Computed values

| Formula | System | Theory | Remark | Result |
|---|---|---|---|---|
| amorphous In-Ga-Zn-O (In:Ga:Zn = 3:1:2) | O atom (bonded to 2 In, 1 Ga and 1 Zn; 3.26 Å from the defect) at interstitial H (charge -1; as H on metal; nearest metals In at 1.8 Å, In at 2.0 Å, In at 2.8 Å, In at 3.0 Å and In at 3.4 Å) | HSE06 on r²SCAN geometries | such values missed their lab check; a learned potential made the glass; usually not the lowest form at this charge; includes a lasting rearrangement of the glass | quadrupole coupling C_Q of ¹⁷O 2.41 MHz |
| low-density amorphous InGaZnO$_4$ (4.75 g/cm³) | O atom (bonded to 3 In at 2.03 to 2.13 Å), sample 2, generated by quenching, no defect introduced | r2SCAN meta-GGA | such values missed their lab check; a learned potential made the glass | quadrupole coupling C_Q of ¹⁷O 5.89 MHz; field-gradient asymmetry η 0.22 |
| amorphous In-Zn-O with In:Zn = 1:1 | O atom (bonded to 1 In and 3 Zn; 2.97 Å from the defect) at an O vacancy (charge 0; the missing O was bonded to 4 In; nearest metals In at 1.7 Å, In at 2.2 Å, In at 2.3 Å, In at 2.6 Å and Zn at 3.1 Å) | LAK on r²SCAN geometries | such values missed their lab check; a learned potential made the glass; includes a lasting rearrangement of the glass | quadrupole coupling C_Q of ¹⁷O 2.89 MHz |
| amorphous In-Ga-Zn-O (In:Ga:Zn = 1:2:1) | O atom (bonded to 1 Ga and 3 Zn; 3.31 Å from the defect) at interstitial H (charge +1; as a hydroxyl; nearest metals Zn at 2.4 Å, Ga at 2.4 Å, In at 2.4 Å, Ga at 2.8 Å and In at 2.8 Å) | HSE06 on r²SCAN geometries | such values missed their lab check; a learned potential made the glass | quadrupole coupling C_Q of ¹⁷O -2.21 MHz |
| amorphous In-Zn oxide (In:Zn = 5:1) | O atom (bonded to 4 In at 2.12 to 2.35 Å), defect-free, quenched sample 2 | LAK on r²SCAN geometries | such values missed their lab check; a learned potential made the glass | quadrupole coupling C_Q of ¹⁷O 2.28 MHz |
| amorphous In-Ga-Zn-O (In:Ga:Zn = 3:1:1) | O atom (neighbours Zn at 1.89 Å (which has 3 O), Zn at 1.97 Å (4 O), Zn at 2.04 Å (4 O), Zn at 2.12 Å (4 O); 3.14 Å from the defect) at an O vacancy (charge +2; the missing O was bonded to 1 In and 3 Zn; nearest metals Zn at 2.2 Å, Zn at 2.6 Å, In at 2.7 Å, Zn at 2.7 Å and Zn at 3.3 Å) | HSE06 on r²SCAN geometries | such values missed their lab check; a learned potential made the glass | quadrupole coupling C_Q of ¹⁷O -1.26 MHz; field-gradient asymmetry η 0.52 |
| amorphous In-Zn-O with In:Zn = 2:1 | O atom (bonded to 3 In; 3.06 Å from the defect) at an O vacancy (charge +2; the missing O was bonded to 3 In; nearest metals In at 2.2 Å, In at 2.2 Å, In at 2.8 Å, In at 3.3 Å and In at 3.6 Å) | r2SCAN meta-GGA | such values missed their lab check; a learned potential made the glass; includes a lasting rearrangement of the glass | quadrupole coupling C_Q of ¹⁷O 3.33 MHz; field-gradient asymmetry η 0.31 |
| amorphous In-Ga-Zn-O (In:Ga:Zn = 2:2:1) | O atom (bonded to 1 Ga and 2 Zn at 1.82 to 1.94 Å), sample 8, generated by quenching, no defect introduced | r2SCAN meta-GGA | such values missed their lab check; a learned potential made the glass | quadrupole coupling C_Q of ¹⁷O 4.65 MHz; field-gradient asymmetry η 0.30 |
| amorphous In-Ga-Zn-O (In:Ga:Zn = 10:1:1) | O atom (bonded to 4 In at 2.10 to 2.43 Å), sample 3, generated by quenching, no defect introduced | r2SCAN meta-GGA | such values missed their lab check; a learned potential made the glass; the sign means little, as η is near 1 | quadrupole coupling C_Q of ¹⁷O -2.64 MHz; field-gradient asymmetry η 0.95 |
| amorphous In-Ga-Zn-O (In:Ga:Zn = 1:3:6) | O atom (bonded to 2 Ga and 2 Zn; 3.80 Å from the defect) at interstitial H (charge -1; as a hydroxyl; nearest metals Zn at 2.4 Å, Zn at 2.4 Å, Zn at 2.6 Å, Ga at 2.7 Å and Ga at 2.8 Å) | r2SCAN meta-GGA | such values missed their lab check; a learned potential made the glass; metals trap two of the electrons, and in HSE06 such forms are almost never as stable as charge +1; includes a lasting rearrangement of the glass | quadrupole coupling C_Q of ¹⁷O 2.88 MHz; field-gradient asymmetry η 0.58 |
| amorphous In-Ga-Zn-O (In:Ga:Zn = 2:1:1) | O atom (bonded to 2 In and 1 Ga at 1.80 to 2.14 Å), sample 2, generated by quenching, no defect introduced | r²SCAN with semicore states | such values missed their lab check; a learned potential made the glass | quadrupole coupling C_Q of ¹⁷O 4.74 MHz |
| amorphous In-Ga-O with In:Ga = 1:2 | O atom (bonded to 1 In and 2 Ga at 1.83 to 2.12 Å), sample 1, generated by quenching, no defect introduced | HSE06 on r²SCAN geometries | such values missed their lab check; a learned potential made the glass | quadrupole coupling C_Q of ¹⁷O 6.16 MHz |